compound; case; method; remark; HOMO offset relative to the polar orthorhombic Pca2_1 phase, with levels aligned at the anions [eV]; conduction-band offset relative to the polar Pca21 phase (anion-aligned) [eV]
Hf0.5Zr0.5O2 with the monoclinic P21/c structure, Sb acceptors on 12.5% of the cation sublattice, O-site vacancies (3.12%) providing charge compensation; zero stress, one Hf14Zr14Sb4O62 special quasirandom structure (SQS); HSE06 on r2SCAN+rVV10 geometries; not checked against measurements; 0.16; -0.21
Sn-substituted Pbca Hf0.5Zr0.5O2 (antipolar orthorhombic), Sn/(all cations) = 18.8%; zero stress, one Hf13Zr13Sn6O64 special quasirandom structure (SQS); HSE06 on r2SCAN+rVV10 geometries; not checked against measurements; -0.10; -0.16
antipolar orthorhombic (Pbca) ZrO2 with Ti on 9.38% of the cation sites; stress-free, one quasi-random Zr29Ti3O64 cell; HSE06 on r2SCAN+rVV10 geometries; not checked against measurements; -0.09; -0.20
monoclinic (P21/c) Hf0.5Zr0.5O2 with La on 3.12% and Y on 3.12% of cation sites and compensating vacancies on 1.56% of O sites; zero stress, one Hf15Zr15LaYO63 special quasirandom structure (SQS); HSE06 on r2SCAN+rVV10 geometries; not checked against measurements; 0.03; 0.14
non-polar orthorhombic (Pbcn) HfO2 with Zr on 75% of the cation sites, with the dopants filling adjacent cation planes in turn, normal to the polar phase's b axis; relaxed lattice, Zr24Hf8O64 simulation cell; HSE06 on r2SCAN+rVV10 geometries; not checked against measurements; -0.40; 0.23
t-Hf0.5Zr0.5O2 (space group P42/nmc) co-doped with 12.5% Gd and 6.25% Ce on cation sites plus 3.12% compensating V_O per O site; zero stress, one Hf13Zr13Gd4Ce2O62 special quasirandom structure (SQS); HSE06 on r2SCAN+rVV10 geometries; "not checked against measurements; the polar phase is strongly distorted; a more distorted form of the stress-free polar phase is lower; the tetragonal cell is distorted, and is tetragonal only on average; nearer to cubic than to tetragonal; 4f levels left out"; -0.02; -0.21
antipolar orthorhombic (Pbca) Hf0.5Zr0.5O2 with Sc on 6.25% of the cation sites, compensating vacancies on 1.56% of the O sites and uncompensated vacancies on 1.56% of the O sites; stress-free, one quasi-random Hf15Zr15Sc2O62 cell; HSE06 on r2SCAN+rVV10 geometries; not checked against measurements; 0.02; -0.03
antipolar Pbca phase of HfO2 with Fe substituted on 6.25% of the cation sites and 1.56% of the O sites vacant for charge compensation; zero stress, one Hf30Fe2O63 special quasirandom structure (SQS); HSE06 on r2SCAN+rVV10 geometries; not checked against measurements; -0.06; -0.04
t-ZrO2 (space group P42/nmc) co-doped with 3.12% Al and 3.12% Ga on cation sites plus 1.56% compensating V_O per O site; zero stress, one Zr30AlGaO63 special quasirandom structure (SQS); HSE06 on r2SCAN+rVV10 geometries; not checked against measurements; -0.14; 0.24
HfO2 in the tetragonal P42/nmc structure with Yb replacing 18.8% of the cations, charge-balanced by vacancies on 4.69% of the O sites; zero stress, one Hf26Yb6O61 special quasirandom structure (SQS); HSE06 on r2SCAN+rVV10 geometries; "not checked against measurements; the polar phase is strongly distorted; a more distorted form of the stress-free polar phase is lower; the tetragonal cell is distorted, and is tetragonal only on average; nearer to cubic than to tetragonal; 4f levels left out"; 0.02; 0.27
gallium and niobium co-doped tetragonal-phase Hf0.5Zr0.5O2 (P42/nmc), at 12.5% and 12.5% of cation sites, respectively; zero stress, one Hf12Zr12Ga4Nb4O64 special quasirandom structure (SQS); HSE06 on r2SCAN+rVV10 geometries; "not checked against measurements; the tetragonal cell is distorted, and is tetragonal only on average"; -0.19; -0.08
antipolar orthorhombic (Pbca) ZrO2 with Ge on 6.25% of the cation sites, with the dopants filling adjacent cation planes in turn, normal to the polar phase's c axis; relaxed lattice, Zr30Ge2O64 simulation cell; HSE06 on r2SCAN+rVV10 geometries; not checked against measurements; 0.05; -0.47
antipolar o-ZrO2 (Pbca) containing 3.12% Y and 3.12% Ga on a cation basis plus compensating V_O on 1.56% of the O sublattice; zero stress, one Zr30YGaO63 special quasirandom structure (SQS); HSE06 on r2SCAN+rVV10 geometries; not checked against measurements; -0.16; 0.05
t-ZrO2 (space group P42/nmc) with 6.25% Al on cation sites, 1.56% compensating V_O and 1.56% uncompensated V_O, each per O site; zero stress, one Zr30Al2O62 special quasirandom structure (SQS); HSE06 on r2SCAN+rVV10 geometries; not checked against measurements; 0.14; 0.11
HfO2 in the tetragonal P42/nmc structure with Nd replacing 6.25% of the cations, charge-balanced by vacancies on 1.56% of the O sites; zero stress, one Hf30Nd2O63 special quasirandom structure (SQS); HSE06 on r2SCAN+rVV10 geometries; "not checked against measurements; the tetragonal cell is distorted, and is tetragonal only on average; 4f levels left out"; -0.02; 0.93
antipolar Pbca phase of ZrO2 with Er substituted on 18.8% of the cation sites and 4.69% of the O sites vacant for charge compensation; zero stress, one Zr26Er6O61 special quasirandom structure (SQS); HSE06 on r2SCAN+rVV10 geometries; "not checked against measurements; the polar phase is strongly distorted; a more distorted form of the stress-free polar phase is lower; the antipolar phase is strongly distorted; a more distorted form of the stress-free antipolar phase is lower; 4f levels left out"; -0.01; -0.01
Hf0.5Zr0.5O2 with the monoclinic P21/c structure, Mn acceptors on 3.12% of the cation sublattice, O-site vacancies (1.56%) providing charge compensation; zero stress, one Zr16Hf15MnO63 special quasirandom structure (SQS); HSE06 on r2SCAN+rVV10 geometries; not checked against measurements; -0.05; 0.19
antipolar Pbca phase of ZrO2 with Al substituted on 18.8% of the cation sites and 4.69% of the O sites vacant for charge compensation; zero stress, one Zr26Al6O61 special quasirandom structure (SQS); HSE06 on r2SCAN+rVV10 geometries; "not checked against measurements; the polar phase is strongly distorted"; 0.08; 0.06
ZrO2 with the monoclinic P21/c structure, Mg acceptors on 9.38% of the cation sublattice, O-site vacancies (4.69%) providing charge compensation; zero stress, one Zr29Mg3O61 special quasirandom structure (SQS); HSE06 on r2SCAN+rVV10 geometries; "not checked against measurements; a more distorted form of the stress-free polar phase is lower"; -0.12; -0.15
t-Hf0.5Zr0.5O2 (space group P42/nmc) co-doped with 6.25% Al and 3.12% Ge on cation sites plus 1.56% compensating V_O per O site; zero stress, one Zr15Hf14Al2GeO63 special quasirandom structure (SQS); HSE06 on r2SCAN+rVV10 geometries; "not checked against measurements; the tetragonal cell is distorted, and is tetragonal only on average"; 0.02; 0.40
La/Ta co-doped orthorhombic Pbcn Hf0.5Zr0.5O2 with 3.12% La and 3.12% Ta on the cation sites; zero stress, one Hf15Zr15LaTaO64 special quasirandom structure (SQS); HSE06 on r2SCAN+rVV10 geometries; not checked against measurements; -0.28; 0.23
antipolar orthorhombic (Pbca) ZrO2 with Sr on 6.25% of the cation sites and compensating vacancies on 3.12% of the O sites, with the dopants filling adjacent cation planes in turn, normal to the polar phase's c axis; relaxed lattice, Zr30Sr2O62 simulation cell; HSE06 on r2SCAN+rVV10 geometries; not checked against measurements; -0.07; 0.02
HfO2 with the monoclinic P21/c structure, Cd acceptors on 6.25% of the cation sublattice, O-site vacancies (3.12%) providing charge compensation; zero stress, one Hf30Cd2O62 special quasirandom structure (SQS); HSE06 on r2SCAN+rVV10 geometries; not checked against measurements; 0.02; 0.15
cation–anion co-doped tetragonal Hf0.5Zr0.5O2 (P42/nmc) with Y on 6.25% of cation sites and F on 3.12% of anion sites; zero stress, one Hf15Zr15Y2O62F2 special quasirandom structure (SQS); HSE06 on r2SCAN+rVV10 geometries; not checked against measurements; -0.15; 0.07
tetragonal P42/nmc phase of HfO2 with 6.25% Si on cation sites, the dopants filling neighbouring cation planes one after another, planes normal to the polar phase's c axis; relaxed lattice, Hf30Si2O64 simulation cell; HSE06 on r2SCAN+rVV10 geometries; "not checked against measurements; the tetragonal cell is distorted, and is tetragonal only on average"; -0.09; -0.02
HfO2 in the tetragonal P42/nmc structure with Ba replacing 9.38% of the cations, charge-balanced by vacancies on 4.69% of the O sites; zero stress, one Hf29Ba3O61 special quasirandom structure (SQS); HSE06 on r2SCAN+rVV10 geometries; "not checked against measurements; a more distorted form of the stress-free polar phase is lower; the tetragonal cell is distorted, and is tetragonal only on average"; -0.18; 0.57
antipolar orthorhombic (Pbca) HfO2 with Ce on 6.25% of the cation sites, with the dopants filling adjacent cation planes in turn, normal to the polar phase's b axis; stress-free, Hf30Ce2O64 cell; HSE06 on r2SCAN+rVV10 geometries; not checked against measurements; -0.12; -0.02
Hf0.5Zr0.5O2 with the monoclinic P21/c structure, Sr acceptors on 3.12% of the cation sublattice, O-site vacancies (1.56%) providing charge compensation; zero stress, one Zr16Hf15SrO63 special quasirandom structure (SQS); HSE06 on r2SCAN+rVV10 geometries; not checked against measurements; 0.03; 0.19
monoclinic HfO2 (P21/c) with 6.25% of its metal sites occupied by Sn and 3.12% of its O sites empty, the vacancies being uncompensated; zero stress, one Hf30Sn2O62 special quasirandom structure (SQS); HSE06 on r2SCAN+rVV10 geometries; not checked against measurements; -0.18; 0.22
monoclinic (P21/c) Hf0.5Zr0.5O2 with Mo on 12.5% of the cation sites and compensating vacancies on 6.25% of the cation sites; stress-free, one quasi-random Zr14Hf12Mo4O64 cell; HSE06 on r2SCAN+rVV10 geometries; not checked against measurements; -0.02; -0.11
t-phase HfO2 (space group P42/nmc) with 6.25 cation% Si; zero stress, one Hf30Si2O64 special quasirandom structure (SQS); HSE06 on r2SCAN+rVV10 geometries; "not checked against measurements; the tetragonal cell is distorted, and is tetragonal only on average"; -0.07; 0.09
t-ZrO2 (space group P42/nmc) co-doped with 12.5% Y and 6.25% Si on cation sites plus 3.12% compensating V_O per O site; zero stress, one Zr26Y4Si2O62 special quasirandom structure (SQS); HSE06 on r2SCAN+rVV10 geometries; not checked against measurements; -0.12; 0.07